Calculated properties

When slip by 1/2[1-10] on the (111) plane in SiC in F-43m (shuffle set, 2% biaxial compressive strain in the slip plane) is calculated with LDA on r²SCAN geometries (remark: not checked against measurements), the unstable stacking fault energy γ_usf with relaxation only normal to the slip plane is 3752 mJ/m². When H2 adsorbed on amorphous SiO2 with 4.1 OH per nm², carrying the product of Ru(chd)(CO)3 → Ru(chd)(CO)2* + CO (lateral cell area: 1.45 nm²) is calculated with transition-state theory on r²SCAN+rVV10 (remark: not checked against measurements; one patch of a glass that a learned potential made; the precursor's own reaction is doubtful; the slab has a lower form), the log10(ν_des / s⁻¹) for desorption of the intact molecule at 250 °C is 12.0, the log10 of the first-order rate constant for molecular desorption in s⁻¹ at 150 °C is 12.9, the log10 of the first-order rate constant for molecular desorption in s⁻¹ at 250 °C is 12.8, the log10 of the first-order rate constant for molecular desorption in s⁻¹ at 350 °C is 12.6 and the log10 of the first-order rate constant for molecular desorption in s⁻¹ at 450 °C is 12.5. When Mg segregated at the Σ9 (221)[1-10] symmetric tilt grain boundary in fcc Cu (Cu-site substitution, d = 1.6 Å from the GB plane, GB area per solute 0.77 nm²) is calculated with r2SCAN (remark: this method missed its lab check), the segregation energy from substitutional solution in bulk copper (negative when the solute is bound) is -0.17 eV. When a stack of MoS2, MoS2 and WS2 (bottom to top) in AbA BaB CbC stacking (sites lettered from the bottom, anions in capitals, strained to a common lattice) is calculated with rev-vdW-DF2 (remark: not checked against measurements), the a is 3.166 Å, the interlayer E_bind (per interface) is 22.69 meV Å⁻², the dipole potential step (upper vacuum relative to lower vacuum) is 98.1 mV and the 2D sheet polarization normal to the plane (positive toward the top) is 0.869 pC/m.